First-principles data

At the v2-sregTM level, a neutral Hf vacancy in CrHfN4Zr2 in I-4m2, tetragonal (32 atoms/cell) (remark: doubtful) shows a net μ_spin per cell of 11.1 Bohr magnetons. According to r2SCAN+rVV10, a neutral In vacancy (site 8 of 8) in In8P3As4Sb in R3m (48-atom cell) (remark: doubtful: the moment doesn't fit the electron count, so bands are partly filled on this k-mesh) has a net μ_spin per cell of 1.961 Bohr magnetons and a largest single-site spin moment (m_max) of 0.514 Bohr magnetons. According to TPSSh, a neutral P vacancy (site 3 of 3) in Ga6InP7 in R3, rhombohedral (28 atoms/cell) (remark: doubtful) has a net μ_spin per cell of 0.500 Bohr magnetons and a largest single-site spin moment (m_max) of 0.050 Bohr magnetons. According to r2SCAN+rVV10, N on the O site in B2GaLuO6 in R-3, rhombohedral (doped with 16.7% nitrogen) has a net μ_spin per cell of 1 Bohr magnetons and a largest single-site spin moment (m_max) of 0.506 Bohr magnetons. At the HSE06 level, Si on the Co site (12-fold site) in tetracobalt nitride in Pm-3m, cubic (1 out of 28) shows a net μ_spin per cell of 47.4 Bohr magnetons and a largest single-site spin moment (m_max) of 2.264 Bohr magnetons. According to PBEsol, a neutral W-on-Mn antisite defect in double perovskite Ca2MnO6W (40 atoms/cell) (remark: not the ground state; doubtful: the moment doesn't fit the electron count, so bands are partly filled on this k-mesh) has a net μ_spin per cell of 12.77 Bohr magnetons and a largest single-site spin moment (m_max) of 4.005 Bohr magnetons. According to mTASK, a neutral Y-on-K antisite defect (site 2 of 2) in BiK2S4Y in P2/m, monoclinic (32 atoms/cell) (remark: doubtful: the moment doesn't fit the electron count, so bands are partly filled on this k-mesh) has a net μ_spin per cell of 1 Bohr magnetons and a largest single-site spin moment (m_max) of 0.410 Bohr magnetons. At the PBEsol level, neutral Li at an interstitial site in I6MnSbTl in P312, trigonal (27 atoms/cell) shows a net μ_spin per cell of 14 Bohr magnetons and a largest single-site spin moment (m_max) of 4.388 Bohr magnetons. According to PBEsol, P on the O site (5-fold site) in orthorhombic perovskite calcium titanium oxide (1 out of 24) has a net μ_spin per cell of 1 Bohr magnetons and a largest single-site spin moment (m_max) of 0.381 Bohr magnetons. According to rev-vdW-DF2, Hg substituting for Al (site 2 of 2) in CaAl2O4 in P21/m (1 in 16) has a net μ_spin per cell of 1 Bohr magnetons and a largest single-site spin moment (m_max) of 0.243 Bohr magnetons. According to PBEsol, La on the Ti site in half-Heusler GePtTi (1 out of 8) (remark: doubtful) has a net μ_spin per cell of 0.296 Bohr magnetons and a largest single-site spin moment (m_max) of 0.023 Bohr magnetons. According to MS-PBEl, a neutral Mg vacancy in Ac2MgO4 in I4/mmm, tetragonal (35 atoms/cell) has a net μ_spin per cell of 2 Bohr magnetons and a largest single-site spin moment (m_max) of 0.277 Bohr magnetons. According to r2SCAN, Pd on the Sc site (site 1 of 2) in scandium sesquisulfide in Fddd, orthorhombic (1 out of 16) has a net μ_spin per cell of 1 Bohr magnetons and a largest single-site spin moment (m_max) of 0.433 Bohr magnetons. At the r2SCAN level, Ga on the Si site in Fe-langasite Fe3NbO14Si2Sr3 (1 out of 6) (remark: not the ground state) shows a net μ_spin per cell of 44 Bohr magnetons and a largest single-site spin moment (m_max) of 3.866 Bohr magnetons. At the r2SCAN level, Cr on the Ta site in tantalum(V) oxide in Pmmn, orthorhombic (doped with 12.5% chromium) shows a net μ_spin per cell of 1 Bohr magnetons. At the r2SCAN level, neutral interstitial Ba in BaO6OsTe in P312, trigonal (27 atoms/cell) shows a net μ_spin per cell of 4.002 Bohr magnetons and a largest single-site spin moment (m_max) of 1.472 Bohr magnetons. According to Hartree-Fock, a neutral H vacancy (site 1 of 2) in ClCuH3O3Zn in P21/m, monoclinic (36 atoms/cell) has a net μ_spin per cell of 5 Bohr magnetons and a largest single-site spin moment (m_max) of 0.932 Bohr magnetons. At the PBEsol level, Mg on the Zn site (14-fold site) in FeY4Zn3 in P4/mmm, tetragonal (1 out of 12) (remark: doubtful) shows a net μ_spin per cell of 3.607 Bohr magnetons. According to TASK, P on the O site (site 2 of 2) in CaNi4O8 in R-3m, rhombohedral (doped with 12.5% phosphorus) has a net μ_spin per cell of 1.001 Bohr magnetons. At the PBEsol level, Ru on the Sn site in α-PbO2-type stannic oxide in Pbcn, orthorhombic (1 out of 8) shows a net μ_spin per cell of 2.031 Bohr magnetons. At the r2SCAN level, H on the O site (2-fold site) in In2O7Ti2 in C2/m, monoclinic (1 out of 21) shows a net μ_spin per cell of 1 Bohr magnetons and a largest single-site spin moment (m_max) of 0.361 Bohr magnetons. According to DD-RSH-CAM, a neutral Bi vacancy (12-fold site) in Ba5Bi2O2 in P4/mmm, tetragonal (36 atoms/cell) (remark: doubtful) has a net μ_spin per cell of 1 Bohr magnetons. According to r2SCAN, S substituting for O in Cs2MoOBr5 in I4mm (1 in 4) has a net μ_spin per cell of 4 Bohr magnetons and a largest single-site spin moment (m_max) of 0.787 Bohr magnetons. At the BLYP level, a neutral Nb vacancy in BaNb2O8Sn in P-1, triclinic (36 atoms/cell) shows a net μ_spin per cell of 1 Bohr magnetons and a largest single-site spin moment (m_max) of 0.376 Bohr magnetons. According to optB88-vdW, a neutral Zn vacancy (site 1 of 2) in HgMg2Se5Zn2 in Cm, monoclinic (30 atoms/cell) (remark: doubtful: the moment doesn't fit the electron count, so bands are partly filled on this k-mesh) has a net μ_spin per cell of 1.555 Bohr magnetons and a largest single-site spin moment (m_max) of 0.294 Bohr magnetons. According to HSE06, a neutral Zn-on-vanadium antisite defect in VZn7 in Fm-3m, cubic (32 atoms/cell) (remark: doubtful) has a net μ_spin per cell of 8.217 Bohr magnetons. According to BEEF-vdW, In substituting for Sn (site 3 of 4) in ZrMn6AlSn5 in P-6m2 (1 in 15) (remark: doubtful) has a net μ_spin per cell of 36.79 Bohr magnetons. According to rVV10, a neutral O vacancy (3-fold site) in CuO3S in C2/m, monoclinic (30 atoms/cell) has a net μ_spin per cell of 0.042 Bohr magnetons and a largest single-site spin moment (m_max) of 0.470 Bohr magnetons. At the r2SCAN level, neutral interstitial K in AuK2Na3O4 in C2/m, monoclinic (30 atoms/cell) shows a net μ_spin per cell of 1 Bohr magnetons and a largest single-site spin moment (m_max) of 0.418 Bohr magnetons. According to LDA, Zn on the Ga site in Al3As5BGa in R3m, rhombohedral (1 out of 4) (remark: doubtful) has a net μ_spin per cell of 0.000 Bohr magnetons and a largest single-site spin moment (m_max) of 0.000 Bohr magnetons. According to rVV10, neutral H at an interstitial site in In8S3Se3Te2 in Pm, monoclinic (32 atoms/cell) (remark: doubtful: the moment doesn't fit the electron count, so bands are partly filled on this k-mesh) has a net μ_spin per cell of 0.684 Bohr magnetons and a largest single-site spin moment (m_max) of 0.084 Bohr magnetons. According to AM05, N substituting for O (1-fold site) in SrCaS2O8 in P-3m1 (1 in 24) has a net μ_spin per cell of 1 Bohr magnetons and a largest single-site spin moment (m_max) of 0.492 Bohr magnetons.